Calculated properties

formula & symmetry & case & functional & result \\
\hline
AlCo$_2$Mn & #225 & +0.8% biaxial strain in the (001) plane & HSE12s & N(E) within ~0.2 eV of E$_F$ 0.252 states/eV per atom; spin polarization P close to the Fermi level -6.03 %; largest on-site spin moment 4.282 μ_B \\
B1 zirconium carbide & - & -3% biaxial strain in the (110) plane & DFT-LDA & N(E) within ~0.2 eV of E$_F$ 0.144 states/eV per atom; strain energy per atom 40.13 meV/atom; mean in-plane normal stress in the tension-positive convention -17.84 GPa \\
Bi$_2$LaNi & #129 & on the lattice of LaPdBi2 & DFT (PBEsol) & N(E) within ~0.2 eV of E$_F$ 0.714 states/eV per atom \\
BaSr3Co2Pd2N2 & Fmmm & +0.5% biaxial strain in the (010) plane & SCAN+rVV10 & N(E) within ~0.2 eV of E$_F$ 0.395 states/eV per atom \\
iron(III) selenide (Fe$_2$Se$_3$) & #167 & - & PBEsol+SOC & N(E) within ~0.2 eV of E$_F$ 0.713 states/eV per atom \\
Mo$_2$Si$_4$TaTi & #25 & - & HSE06 hybrid DFT & N(E) within ~0.2 eV of E$_F$ 0.403 states/eV per atom \\
GeNi$_2$PY & #107 & - & DFT (PBEsol) & N(E) within ~0.2 eV of E$_F$ 0.450 states/eV per atom; G$_{VRH}$ 75.27 GPa; E$_{VRH}$ 192.8 GPa; C11 247.7 GPa; C12 69.48 GPa; C13 113.5 GPa \\
Cu$_2$GeLa$_2$Sn & #187 & - & SG4 & N(E) within ~0.2 eV of E$_F$ 0.379 states/eV per atom \\
PdSb$_2$Sn & #65 & - & mBEEF & N(E) within ~0.2 eV of E$_F$ 0.526 states/eV per atom; average v$_F$ 7.908 10⁵ m/s \\
Al$_2$MoPt & #123 & -3% biaxial strain in the (001) plane, other dimensions held & WC & N(E) within ~0.2 eV of E$_F$ 0.688 states/eV per atom; average v$_F$ 3.382 10⁵ m/s \\
Ti2RuPtGa2 & P-6m2 & - & HSE06 hybrid DFT & N(E) within ~0.2 eV of E$_F$ 0.463 states/eV per atom \\
CCuLa$_2$Ru & #123 & - & HISS & N(E) within ~0.2 eV of E$_F$ 0.392 states/eV per atom \\
MoNbZr & #74 & - & DFT (PBEsol) & N(E) within ~0.2 eV of E$_F$ 1.002 states/eV per atom; G$_{VRH}$ 54.19 GPa; E$_{VRH}$ 147.3 GPa; intraband plasma frequency ω$_p$ (isotropic average) 4.583 eV; product of resistivity and electron mean free path, averaged over directions 10.57 10⁻¹⁶ Ω m²; isotropic Poisson ratio (VRH) 0.359 \\
Cd$_3$Ga$_2$ & #164 & - & MS-B86bl & N(E) within ~0.2 eV of E$_F$ 0.327 states/eV per atom \\
Li$_3$PTe$_4$ & #217 & - & r2SCAN meta-GGA & N(E) within ~0.2 eV of E$_F$ 0.109 states/eV per atom \\
SiTa & #141 & - & MS2 & N(E) within ~0.2 eV of E$_F$ 0.682 states/eV per atom; average v$_F$ 4.843 10⁵ m/s \\